Computed values

tetragonal CuFe2Ni9 [P4/mmm] | EAM (force field) | C44 117.4 GPa | ν_VRH 0.302 | isotropic aggregate VP 5.448 km/s | S-wave velocity of the polycrystalline material 2.900 km/s | ΘD (elastic) 432.4 K
ZnIrF6 [P-31c] | r2SCAN | C44 31.74 GPa | highest spin magnetic moment among all atomic sites 0.602 μB | ν_VRH 0.303 | isotropic aggregate VP 3.512 km/s | S-wave velocity of the polycrystalline material 1.867 km/s | ΘD (elastic) 269.4 K
Nb2Co3Si [P63/mmc] | r2SCAN | C44 96.10 GPa | ν_VRH 0.281 | isotropic aggregate VP 6.983 km/s | S-wave velocity of the polycrystalline material 3.851 km/s | ΘD (elastic) 549.5 K
tetragonal Au7CoSi2 [I4/mmm] | MACE-MPA-0 (machine-learned potential) | C44 33.55 GPa | ν_VRH 0.406 | isotropic aggregate VP 3.251 km/s | S-wave velocity of the polycrystalline material 1.293 km/s | ΘD (elastic) 167.5 K
tetragonal C3Hf3N2Ta2 [I4/mmm] | SevenNet-0 (machine-learned potential) | C44 89.93 GPa | ν_VRH 0.306 | isotropic aggregate VP 5.732 km/s | S-wave velocity of the polycrystalline material 3.031 km/s | ΘD (elastic) 444.4 K
rhombohedral Al2As5In6P3 [R3m] | PET-OMat-S (machine-learned potential) | C44 26.57 GPa | ν_VRH 0.274 | HV (empirical estimate) 4.491 GPa | isotropic aggregate VP 4.516 km/s | S-wave velocity of the polycrystalline material 2.521 km/s | ΘD (elastic) 279.1 K
trigonal PPd2Te3 [P-3m1] | MACE-MPA-0 (machine-learned potential) | C44 11.54 GPa | ν_VRH 0.317 | isotropic aggregate VP 2.639 km/s | S-wave velocity of the polycrystalline material 1.366 km/s | ΘD (elastic) 157.3 K
tetragonal AgFePt6 [P4/mmm] | EAM (force field) | C44 86.83 GPa | ν_VRH 0.380 | isotropic aggregate VP 4.303 km/s | S-wave velocity of the polycrystalline material 1.895 km/s | ΘD (elastic) 261.2 K
tetragonal Mo2Pt2W [I4mm] | EAM (force field) (remark: doubtful: it relaxed to a cell whose proportions differ from the given one's by over 8%) | C44 92.54 GPa | ν_VRH 0.344 | isotropic aggregate VP 4.694 km/s | S-wave velocity of the polycrystalline material 2.287 km/s | ΘD (elastic) 304.7 K
rhombohedral FeO6Sc2Sr [R-3] | CHGNet 0.3.0 (machine-learned potential) | C44 28.74 GPa | ν_VRH 0.297 | isotropic aggregate VP 6.197 km/s | S-wave velocity of the polycrystalline material 3.332 km/s | ΘD (elastic) 465.4 K
hexagonal AuK2 [P6/mmm] | PET-OMAD-S (machine-learned potential) | C44 8.10 GPa | ν_VRH 0.319
CdInBiTe [R3m] | LDA | C44 14.43 GPa | ν_VRH 0.341 | isotropic aggregate VP 3.144 km/s | S-wave velocity of the polycrystalline material 1.544 km/s | ΘD (elastic) 158.1 K
Hf2Sn [I4/mcm] | PET-OMAD-S (machine-learned potential) | C44 70.98 GPa | ν_VRH 0.285 | isotropic aggregate VP 3.987 km/s | S-wave velocity of the polycrystalline material 2.186 km/s | ΘD (elastic) 260.3 K
rhombohedral LiO6ScZr2 [R3] | SevenNet-0+D3(BJ) (machine-learned potential) | C44 66.96 GPa | ν_VRH 0.283 | isotropic aggregate VP 6.746 km/s | S-wave velocity of the polycrystalline material 3.714 km/s | ΘD (elastic) 537.7 K
trigonal Al6CoRhW4 [P-3m1] | PET-OMat-S (machine-learned potential) | C44 110.8 GPa | ν_VRH 0.231 | isotropic aggregate VP 5.822 km/s | S-wave velocity of the polycrystalline material 3.442 km/s | ΘD (elastic) 468.5 K
tetragonal MoTa8 [I4/mmm] | SevenNet-l3i5 (machine-learned potential) | C44 26.84 GPa | ν_VRH 0.431 | isotropic aggregate VP 3.929 km/s | S-wave velocity of the polycrystalline material 1.363 km/s | ΘD (elastic) 176.0 K
Co2Pt3Ni2 [R3m] | EAM (force field) | C44 59.55 GPa | ν_VRH 0.361 | isotropic aggregate VP 4.304 km/s | S-wave velocity of the polycrystalline material 2.009 km/s | ΘD (elastic) 288.4 K
tetragonal BLa2Pd4Pt2 [I4/mmm] | PET-MAD-S 1.6 (machine-learned potential) | C44 7.67 GPa | ν_VRH 0.443 | isotropic aggregate VP 3.602 km/s | S-wave velocity of the polycrystalline material 1.153 km/s | ΘD (elastic) 150.5 K
tetragonal ZnAl2O4 (zinc aluminate) [P-42m] | MACE-MPA-0 (machine-learned potential) | C44 60.67 GPa | ν_VRH 0.295 | isotropic aggregate VP 7.120 km/s | S-wave velocity of the polycrystalline material 3.837 km/s | ΘD (elastic) 555.0 K
trigonal Cd3MgSe2Te2 [P3m1] | PET-MAD-S 1.6+D3(BJ) (machine-learned potential) | C44 8.50 GPa | ν_VRH 0.376 | isotropic aggregate VP 3.350 km/s | S-wave velocity of the polycrystalline material 1.494 km/s | ΘD (elastic) 159.8 K
Fe7Mn3 [P3m1] | MACE-MPA-0 (machine-learned potential) | C44 63.47 GPa | ν_VRH 0.322 | isotropic aggregate VP 6.191 km/s | S-wave velocity of the polycrystalline material 3.175 km/s | ΘD (elastic) 485.5 K
trigonal Ni2RuSi5Ti [P3m1] | PET-OMat-S (machine-learned potential) | C44 65.85 GPa | ν_VRH 0.337 | isotropic aggregate VP 6.589 km/s | S-wave velocity of the polycrystalline material 3.265 km/s | ΘD (elastic) 449.0 K
hexagonal AgBiC2Zr4 [P-6m2] | MACE-MPA-0 (machine-learned potential) | C44 39.99 GPa | ν_VRH 0.320 | isotropic aggregate VP 4.754 km/s | S-wave velocity of the polycrystalline material 2.447 km/s | ΘD (elastic) 310.2 K
trigonal Hg2SSnTe2 [P-3m1] | PET-OMat-S (machine-learned potential) | C44 6.95 GPa | ν_VRH 0.407 | isotropic aggregate VP 2.682 km/s | S-wave velocity of the polycrystalline material 1.062 km/s | ΘD (elastic) 118.5 K
tetragonal AlCuIrNb [P42/mmc] | PET-OMat-S (machine-learned potential) | C44 83.63 GPa | ν_VRH 0.385 | isotropic aggregate VP 4.907 km/s | S-wave velocity of the polycrystalline material 2.125 km/s | ΘD (elastic) 289.9 K
rhombohedral AgCu [R-3m] | MACE-MPA-0 (machine-learned potential) | C44 31.69 GPa | ν_VRH 0.349 | isotropic aggregate VP 3.999 km/s | S-wave velocity of the polycrystalline material 1.927 km/s | ΘD (elastic) 260.1 K
tetragonal AgAu6Pt [I4/mmm] | EAM (force field) | C44 47.96 GPa | ν_VRH 0.413 | isotropic aggregate VP 3.348 km/s | S-wave velocity of the polycrystalline material 1.290 km/s | ΘD (elastic) 170.8 K
tetragonal Co2Ni4Pd [I4mm] | MACE-MPA-0 (machine-learned potential) | C44 131.7 GPa | ν_VRH 0.293 | isotropic aggregate VP 6.035 km/s | S-wave velocity of the polycrystalline material 3.265 km/s | ΘD (elastic) 478.2 K
rhombohedral InN4Sr8 [R-3m] | PET-OMAD-S (machine-learned potential) | C44 4.44 GPa | ν_VRH 0.284
Sc2AuGa3 [P3m1] | PET-MAD-S 1.6 (machine-learned potential) | C44 62.18 GPa | ν_VRH 0.257 | isotropic aggregate VP 4.586 km/s | S-wave velocity of the polycrystalline material 2.622 km/s | ΘD (elastic) 329.1 K
tetragonal AgIn4Y5 [P4/mmm] | PET-OMat-S (machine-learned potential) | C44 42.08 GPa | ν_VRH 0.304 | isotropic aggregate VP 3.797 km/s | S-wave velocity of the polycrystalline material 2.014 km/s | ΘD (elastic) 225.8 K
rhombohedral Al3GaHf2 [R-3m] | HSE06 | C44 102.9 GPa | ν_VRH 0.185 | isotropic aggregate VP 5.580 km/s | S-wave velocity of the polycrystalline material 3.470 km/s | ΘD (elastic) 442.6 K